Simulation summary

crystal	space group	system	method	result
silicon disulfide	I-42d	at p = 6 GPa	PBEsol	average electron effective mass 0.37 m₀
Ca4Zn2N2BiSb	I4/mmm	-	LDA	average DOS within approximately ±0.4 eV of the Fermi level 0.129 states/eV per atom